Computed values

r2SCAN+rVV10 gives a Si atom (in a molecule with no bond to the surface; bonded to 2 H and 2 N) of intact adsorbed SiH2(NEt2)2 on hydroxylated α-Al2O3(0001) (15.3 bridging OH/nm²) (coverage = 0.73/nm2) a shortest bond length Si-H of 1.48 Å, a longest bond length Si-H of 1.49 Å, a bond length Si-N of 1.72 Å and a height above the adsorbate-free surface's top heavy atom of 4.9 Å.

r2SCAN+rVV10 predicts that a Si atom (in SiH3; bonded to 3 H, and to 2 Ti of the surface) of the adsorbed product of the step Si2H6 → SiH3* + SiH3* on clean TiN(100) surface (coverage = 0.86/nm2) (remark: the product may have lower forms) has a shortest bond length Si-H of 1.50 Å, a longest bond length Si-H of 1.56 Å, a shortest bond length Si-Ti (to the surface) of 2.65 Å, a longest bond length Si-Ti (to the surface) of 3.04 Å and a height above the adsorbate-free surface's top heavy atom of 2.4 Å.